First-principles data

When Ba5Bi3F (Pnma) is calculated with r2SCAN+rVV10, the density is 6.17 g/cm³, the energy above competing phases is -42 meV/atom and the cohesive energy is 3.91 eV/atom.
When stannite GaZn2CuSe4 (I-42m) is calculated with r²SCAN, the density is 5.41 g/cm³, the energy above competing phases is 4 meV/atom and the cohesive energy is 3.18 eV/atom.
We ran r2SCAN+rVV10 on tetragonal ordered ZnTe0.5S0.5 (I-42d) and found that its density is 5.16 g/cm³, its energy above competing phases is 37 meV/atom and its cohesive energy is 2.95 eV/atom.
We ran r2SCAN+U on tetragonal V2In2O7 (I4_1md) and found that its density is 6.16 g/cm³ and its energy above competing phases is 68 meV/atom.
We ran r²SCAN on tetragonal ditantalum boride (I4/mcm) and found that its density is 15.20 g/cm³, its energy above competing phases is 33 meV/atom, its cohesive energy is 7.95 eV/atom and its states at Fermi level is 0.44 per eV per atom. In the lab, Ta2B (I4/mcm) shows a density of 15.2 g/cm³ (tetragonal).
We ran r2SCAN+U+rVV10 on Cs2S (Pnma) and found that its density is 4.23 g/cm³ and its energy above competing phases is -170 meV/atom. In the lab, it shows a density of 4.19 g/cm³ (direct density measurement).
When cubic Rh4TaSc3 (Im-3m) is calculated with r²SCAN, the density is 9.23 g/cm³, the energy above competing phases is 72 meV/atom, the cohesive energy is 6.09 eV/atom and the states at Fermi level is 0.91 per eV per atom.
When orthorhombic RhBiO3 (Pnma) is calculated with r²SCAN, the density is 9.82 g/cm³, the energy above competing phases is 26 meV/atom and the cohesive energy is 4.32 eV/atom.
When hexagonal zirconium thallium carbide (P6_3/mmc) is calculated with r²SCAN, the density is 8.93 g/cm³, the energy above competing phases is -63 meV/atom, the cohesive energy is 6.02 eV/atom and the states at Fermi level is 0.28 per eV per atom. In experiments on it, the density is 9.17 g/cm³ (M2AX (211 MAX phase), theoretical density from lattice parameters).
When trigonal ordered CuIn0.5Al0.5O2 (P-3m1) is calculated with r²SCAN, the density is 5.88 g/cm³, the energy above competing phases is 121 meV/atom and the cohesive energy is 4.84 eV/atom.
We ran r²SCAN on cubic InRhSc2 (Fm-3m) and found that its density is 6.60 g/cm³, its energy above competing phases is 134 meV/atom, its cohesive energy is 4.66 eV/atom and its states at Fermi level is 0.55 per eV per atom.
We ran r²SCAN on tetragonal AlRu2Sc (P4/mmm) and found that its density is 7.73 g/cm³, its energy above competing phases is 9 meV/atom, its cohesive energy is 5.68 eV/atom and its states at Fermi level is 0.87 per eV per atom.
When hexagonal CrZrAs2 (P6_3mc) is calculated with r²SCAN, the density is 6.55 g/cm³, the energy above competing phases is 50 meV/atom, the cohesive energy is 4.54 eV/atom and the states at Fermi level is 0.30 per eV per atom.
We ran r²SCAN on hexagonal Ir3TmB2 (P6/mmm) and found that its density is 16.08 g/cm³, its energy above competing phases is 4 meV/atom and its states at Fermi level is 0.28 per eV per atom.
We ran r²SCAN on orthorhombic Zn2RhSc3 (Cmmm) and found that its density is 5.72 g/cm³, its energy above competing phases is 11 meV/atom and its states at Fermi level is 0.58 per eV per atom.
We ran r²SCAN on Ta6Nb5Rh (Immm) and found that its density is 13.03 g/cm³, its energy above competing phases is 19 meV/atom, its cohesive energy is 7.23 eV/atom and its states at Fermi level is 0.93 per eV per atom.